Computed values

3R-CaSi$_2$; optB88-vdW; electronic density of states near the Fermi level (within about 0.2 eV) 0.206 states/eV per atom; mean Fermi speed 4.134 10⁵ m/s; directionally averaged bare plasma frequency 2.190 eV; in-plane Drude plasma frequency 1.866 eV; bare c-axis plasma frequency ω$_p$,c 2.724 eV; direction-averaged ρλ 51.70 10⁻¹⁶ Ω m²
Au$_5$Sn (R32, rhombohedral), +2.4% uniaxial strain along [0001], other dimensions held; PW91; electronic density of states near the Fermi level (within about 0.2 eV) 0.244 states/eV per atom